With HSE06 on r2SCAN geometries, we obtain for an O atom (bonded to 2 In and 1 Ga at 1.83 to 2.26 Å) in a-InGaO (In:Ga = 1:2) (quenched structure 4, no defects) (remark: such values missed their lab check; a learned potential made the glass) a C_Q (e²qQ/h) of ¹⁷O of 6.64 MHz.

Calculations on the aqueous HF + H3PO4 etch step that breaks the Si-O bond of the SiO2 model cluster Si(OSiH3)(OH)2-OH (extra explicit H2O: 3, etchant: 1 mol/L, preassociated, mechanism: associative) with LC-ωPBE-D3(BJ)/SMD//B3LYP-D4 (remark: this method missed its lab check) yield a relative Gibbs energy of the pre-reactive complex (25 °C, separated reactants as zero) of 23.9 kJ mol⁻¹, a G(TS1) − G(separated reactants) for Si–F bond formation with H transfer at 25 °C of 58.2 kJ mol⁻¹, a G_rel of the 1st intermediate (adduct, T = 25 °C, referenced to separated reactants) of 32.6 kJ mol⁻¹, a G_rel of the 2nd TS (H transfer, 25 °C, reference: reactants at infinite separation) of 36.0 kJ mol⁻¹, a ΔG of the second intermediate vs. separated reactants (adduct, 25 °C) of 36.1 kJ mol⁻¹ and a relative Gibbs energy of TS3 (Si-O scission, 25 °C, separated reactants = 0) of 51.4 kJ mol⁻¹.

Calculations on an In vacancy near the interface of pseudomorphic In0.5Ga0.5As on InP(001) (5.1 Å into the In0.5Ga0.5As from interface 1, at a site bonded to 4 As) with HSE06 (remark: one site in one model; the defect moves or rebonds away from this site) yield a total spin magnetic moment (q = +3) of 0.00 Bohr magnetons and a closest As–As distance across the vacancy at charge +3 of 2.48 angstrom.

With HSE06, we obtain for a vanadium substitutional on zirconium in monoclinic ZrO2 in P21/c (charge 0, spin 1/2, about C1 symmetry, nucleus: O with 3 Zr at 2.14 to 2.34 Å and 1 V at 2.23 Å, 2.23 Å from the atom with the most spin) a ¹⁷O A-tensor eigenvalue of smallest magnitude of -1.02 MHz, a ¹⁷O principal hyperfine coupling constant (middle by magnitude) of 3.48 MHz, a ¹⁷O principal hyperfine coupling constant (largest in magnitude) of 5.71 MHz and a core-polarisation term of the isotropic ¹⁷O HFCC of -0.46 MHz.

Calculations on an O atom (bonded to 4 Ga; 2.57 Å from the defect) at interstitial H (charge -1; as H on metal; nearest metals Ga at 1.5 Å, Ga at 2.2 Å, Ga at 2.7 Å, Ga at 2.8 Å and Ga at 2.9 Å) in amorphous Ga2O3 with r2SCAN (remark: not checked against measurements; a learned potential made the glass; usually not the lowest form at this charge; without the cell's charged background, about 0.2 eV higher per unit of positive charge; with the core hole its sign may differ) yield an O 1s BE shift (initial state only) vs. mean O BE of the defect-free film of 1.41 eV and an O 1s binding energy shift without final-state effects, relative to the same atom in the absence of the defect of 0.10 eV.

With DD-PBE0 on HSE06 geometries, we obtain for Ti_{Al} in AlN (charge 0, spin 1/2, about Cs symmetry, nucleus: Ti with 4 N at 1.96 to 2.06 Å, part of the defect and with the most spin) (remark: transition-metal guests' couplings missed their lab check; the orbital term is left out, and may be large) a ⁴⁷Ti anisotropic hyperfine coupling b (A∥ = a + 2b) of 16.1 MHz.

With r2SCAN+rVV10//rev-vdW-DF2, we obtain for the reaction Ir(Me-amd)(CO)2* → Ir(Me-amd)(CO)* + CO* on Ir(111) precovered with 5.0 C2H5 per nm² (1.61 nm² cell, Me-amd: N,N'-dimethylacetamidinate) (remark: the same calculation in rev-vdW-DF2 missed its lab check on clean surfaces' barriers) a reaction barrier measured from the adsorbed reactant of 0.34 eV, an apparent activation energy relative to the gas-phase reactant of -1.63 eV and a transition-state destabilization relative to the clean surface, both energies referenced to the gas (positive = less stable) of 2.37 eV.

Calculations on Pt_{i} in CuAu-ordered GaAlAs2 (ordered phase of the alloy, optimal growth conditions for incorporation, Pt chemical potential -1.24 eV relative to its elemental reference) with r2SCAN with HSE06 band edges (remark: a lower state may be missing; not checked against measurements) yield a formation energy in the +1 charge state with the Fermi level at the valence band maximum of 2.51 eV, a formation energy in the 0 charge state with the Fermi level at the valence band maximum of 2.78 eV, a formation energy in the -1 charge state with the Fermi level at the valence band maximum of 4.83 eV, a formation energy in the -2 charge state with the Fermi level at the valence band maximum of 6.56 eV and a midgap formation energy of 2.78 eV.

With RPBE, we obtain for migration of the complex of substitutional Mg and a vacancy on Al sites along the Σ3 (112) symmetric tilt grain boundary about [1-10] in CsCl-structured IrAl (remark: not checked against measurements) a defect segregation energy with respect to bulk IrAl (negative = bound) of 0.25 eV.

Calculations on the reaction Si-O + HBr → Si-Br + H-O of one molecule with one Si-O bond in bond-switch-generated a-SiO2 of normal density (attack on the Si of an SiO4 unit at one 1.64 Å bond chosen for a low saddle point, leaving O shared by 2 Si with a bridging angle of 113°) with transition-state theory on r2SCAN+rVV10 (remark: not checked against measurements; the glass is a bond-switching model; the highest of 2 saddles; rough, as the saddle's unstable mode wasn't resolved; no tunnelling or back reaction) yield a log10(A/s⁻¹) at 25 °C (ZPE term included in A) of 10.9, a decadic logarithm of the rate coefficient in s⁻¹ for a molecule in the site neighbouring the bond at 400 °C of 4.8, a log₁₀ of the pseudo-first-order rate constant per bond in s⁻¹, in equilibrium with gas at 1 bar and 400 °C of -0.8, a log10(A/s⁻¹) at 400 °C (ZPE term included in A) of 11.5, a decadic logarithm of the rate coefficient in s⁻¹ for a molecule in the site neighbouring the bond at 900 °C of 7.9 and a log₁₀ of the pseudo-first-order rate constant per bond in s⁻¹, in equilibrium with gas at 1 bar and 900 °C of 1.7.

Calculations on an O atom (neighbours Zn at 1.94 Å (which has 4 O), Zn at 2.04 Å (4 O), In at 2.17 Å (6 O), In at 2.45 Å (4 O); 3.85 Å from the defect) at an O vacancy (charge 0; the missing O was bonded to 1 In and 2 Zn; nearest metals Zn at 1.7 Å, In at 1.8 Å, Zn at 2.3 Å, Zn at 3.4 Å and Zn at 3.5 Å) in a-InZnO (In:Zn = 1:1) (spectral broadening 1 eV, measured ZnO peak used as the energy calibration standard) with r2SCAN with a full core hole (remark: such values missed their lab check; a learned potential made the glass; the structure isn't a minimum in HSE06) yield a rising-edge energy at 0.25 Mb in the O K-edge absorption spectrum of 531.61 eV, a center of mass of the O K-edge XAS spectrum between 528 and 548 eV of 538.23 eV and a X-ray energy at which the O K-edge absorption has its only peak of 533.5 eV.

With HISS, we obtain for O_{Sb} in GaSb (spin magnetic moments of 0 and 1 μB in charge states +1 and 0, respectively) (remark: one charge is never the lowest (negative U); such values missed their lab check) an energy released on relaxing charge state +1 from the equilibrium geometry of charge state 0 to its own of 0.44 eV, a Huang–Rhys factor in charge state +1, starting from the geometry of charge state 0 of 37, an energy of the effective phonon mode at charge +1, 1D configuration coordinate for the +1/0 transition of 12 meV, an energy released on relaxing charge state 0 from the equilibrium geometry of charge state +1 to its own of 0.20 eV, a Huang–Rhys factor in charge state 0, starting from the geometry of charge state +1 of 18 and an energy of the effective phonon mode at charge 0, 1D configuration coordinate for the +1/0 transition of 11 meV.

With r2SCAN ΔSCF on r2SCAN+rVV10 geometries, we obtain for a surface O atom (bonded to 3 Ru, and to Hf of the adsorbate; 0.1 Å above the adsorbate-free surface's top heavy atom) beside intact adsorbed Hf(NEtMe)4 on (2×2)-O/Ru(0001) (0.25 ML, hcp hollow) (coverage = 0.57/nm2) (remark: its lab check passed, but had no case like this) an O 1s binding energy (referenced to the Fermi level, calibrated to one measured line) of 530.75 eV.

Calculations on an O atom (bonded to 2 In, 1 Ga and 1 Zn; 2.59 Å from the defect) at interstitial H (charge -1; as a hydroxyl; nearest metals Ga at 2.6 Å, In at 2.7 Å, In at 2.8 Å, In at 3.0 Å and In at 3.4 Å) in amorphous 3:2:1 indium-gallium-zinc oxide with HSE06 on r2SCAN geometries (remark: such values missed their lab check; a learned potential made the glass; it may ionize in a larger cell; metals trap two of the electrons, and in HSE06 such forms are almost never as stable as charge +1) yield a C_Q (e²qQ/h) of ¹⁷O of -2.74 MHz.

With HSE06, we obtain for Ni_{Y} in cubic Y2O3 (Y site with O coordination number 6 and average bond distance 2.28 Å, supercell moment 1 μB for charge 0, 2 μB for charge -1) (remark: such barriers missed their lab check, and real ones can be far lower) a classical barrier for electron capture at charge state 0 (configuration-coordinate diagram) of 1.34 eV.

Calculations on the band of the antisymmetric C-H stretch of CH3 bonded to N (the highest in wavenumber of 3 such; 5 modes per cell) at the reacting site after the step N-H* + Hf(NMe2)4 → N-Hf(NMe2)3* + HNMe2 on β-Si3N4(10-10) with 4.5 NH2 and 4.5 NH per nm² (1.3 nm² cell) with r2SCAN+rVV10 (remark: not checked against measurements; the product may have lower forms) yield an IR band intensity per simulation cell (electric field along the surface normal) of 23 km/mol.